Calculated properties

compound & symmetry & system & theory & remark & result \\
\hline
monoclinic hafnium(IV) oxide & P21/c & W–Mg complex (WHf–MgHf), charge +1, spin 1/2, about C1 symmetry, nucleus: O with 1 Mg at 2.16 Å and 2 Hf at 2.17 to 2.24 Å, with the most spin & DD-PBE0 on HSE06 geometries & this charge is never the stable one & ¹⁷O A_iso -42.9 MHz; electron–nuclear dipolar coupling constant T for ¹⁷O (A∥ = A_iso + 2T) -127 MHz; nuclear quadrupole coupling constant of ¹⁷O -15.0 MHz; ∫(ρ↑ − ρ↓) dV over the atom's Voronoi cell 0.868 electrons \\
α-cristobalite SiO2 cut along the (101) plane and hydroxylated to 4.9 Q³ Si–OH groups per nm² & - & etch step (*O)SiF2(CH3) + H2O(g) → *OH + SiF2(CH3)(OH)(g) (H2O breaking the last Si-O back bond), cell area 1.63 nm² & transition-state theory on HSE06-D3(BJ)//r²SCAN+rVV10 & r2SCAN+rVV10 missed its lab check on barriers & base-10 logarithm of the reaction rate in s⁻¹ per unoccupied site, starting from the gaseous reactant at 1 Torr and 25 °C -14.4; base-10 logarithm of the reaction rate in s⁻¹ per unoccupied site, starting from the gaseous reactant at 1 Torr and 250 °C -7.6; base-10 logarithm of the reaction rate in s⁻¹ per unoccupied site, starting from the gaseous reactant at 1 Torr and 600 °C -3.9; log₁₀ of the surface reaction rate constant k (s⁻¹) from the adsorbed state at 25 °C -14.0; log₁₀ of the surface reaction rate constant k (s⁻¹) from the adsorbed state at 250 °C -3.0; log₁₀ of the surface reaction rate constant k (s⁻¹) from the adsorbed state at 600 °C 2.8 \\
amorphous In-Ga-Zn-O (In:Ga:Zn = 1:1:2) & - & In atom (bonded to 6 O; 3.71 Å from the defect) at interstitial H (charge -1; as a hydroxyl; nearest metals Zn at 2.2 Å, In at 2.4 Å, Zn at 2.4 Å, Zn at 2.7 Å and Zn at 3.0 Å) & HSE06 on r²SCAN geometries & such values missed their lab check, which had only other elements; a learned potential made the glass; it may ionize in a larger cell; metals trap two of the electrons, and in HSE06 such forms are almost never as stable as charge +1 & ¹¹⁵In quadrupole coupling C_Q (eQV_zz/h) 134 MHz \\
a-InGaZnO4 (6.9 OH/nm²) & - & C atom (in C4H13N2OZr; bonded to 3 H and N; one of 4 alike) of the adsorbed product of the step O-Zr(NMe2)3* + H2O → O-Zr(NMe2)2(OH)* + HNMe2 (earlier: Zr(NMe2)4 binds at O-H and loses NMe2 as HNMe2), adsorbate coverage of 0.86 per nm² & r²SCAN on r²SCAN+rVV10 geometries & one small patch, and a learned potential made the glass; the surface is metastable, as it has a lower form; the product may have lower forms & Bader charge on C in the ground state 0.43 e; Bader charge of C with the core hole (hole charge included) -0.76 e; screening electrons gained by the adsorbate with the core hole (Bader count, which overstates charge transfer) 0.16; highest minus lowest initial-state C 1s core-level shift (CLS) among like atoms 0.56 eV \\
thermal ALD of Ru on Ru(0001) from Ru(CO)5, then N2H4 & - & doses: 10 Pa for 2 s then 100 Pa for 10 s, with 5 s purges & a mean-field microkinetic model on r²SCAN+rVV10//rev-vdW-DF2 (worse than guessing on published processes) & this model missed its lab check; the model has no sink for the precursor's carbon, so any that stays limits growth; unlimited, CVD-like growth from an endless supply of gas, with solid C favoured & net growth per cycle (GPC) of Ru at 200 °C 100 atoms/nm²; net growth per cycle (GPC) of Ru at 300 °C 22000 atoms/nm² \\
product complex for the gas-phase ligand-exchange reaction WF6 + In(CH3)3 → W(CH3)F5 + In(CH3)2F & - & multiplicity: singlet & PW6B95-D3(BJ)//ωB97X-D3(BJ) & not checked against measurements & ΔH_298 with respect to the isolated reactants -88.2 kJ mol⁻¹ \\
SiH2F adsorbed on a Si-terminated ZrSi2(021) slab (axes c < a < b) & - & - & r²SCAN+rVV10//rev-vdW-DF2 & the same calculation in rev-vdW-DF2 missed its lab check & formation energy relative to HF(g), SiH4(g) and H2(g) -2.33 eV \\
reaction MoH2Cp2* → MoHCp2* + H* on Mo(321) precovered with 10.8 H per nm² & - & supercell area of 1.67 nm² & rev-vdW-DF2 & this method missed its lab check on clean surfaces' barriers & ETS relative to the gas-phase reactant -3.08 eV; change in apparent activation energy relative to the clean surface, both measured from the gas phase 1.40 eV \\
unfunctionalized NiAl(110) & - & ordered monolayer of the thiol C12H10S (R-SH → RS* + ½ H2, R = biphenyl-4-yl), Γ = 4.33 molecules nm⁻², 2/cell & rev-vdW-DF2 & this kind of calculation missed its lab check; such tilts were far too large & average chain tilt angle with respect to the surface normal 24 deg \\
amorphous In-Ga-Zn-O (In:Ga:Zn = 1:1:4) & - & O atom (bonded to 2 In and 2 Zn; 2.28 Å from the defect) at an O vacancy holding two H (charge 0; as two H on metals; the missing O was bonded to 1 In, 1 Ga and 2 Zn; nearest metals Ga at 1.8 Å, Zn at 2.1 Å, In at 2.4 Å, Zn at 2.6 Å and Ga at 3.3 Å) & LAK on r²SCAN geometries & such values missed their lab check; a learned potential made the glass & ¹⁷O C_Q 2.35 MHz \\
equilibrium [SnCl2(H2O)](aq) + Cl⁻(aq) ⇌ [SnCl3]⁻(aq) + H2O & - & - & ωB97M-V/SMD//B3LYP-D4 with no outer waters & this method missed its lab check; the method's mean absolute error on like measurements is 9.3 log units & log10 of the stability constant at 25 °C 8.7; ΔrG° at 25 °C -49.8 kJ mol⁻¹ \\
rock salt AlN with Li on 12.5% of the cation sites and Ta on 12.5% of the cation sites & - & stress-free, one quasi-random Al36Li6Ta6N48 cell & r²SCAN+rVV10 & - & N effective coordination number 5.7; average bond length lav of N 2.044 Å \\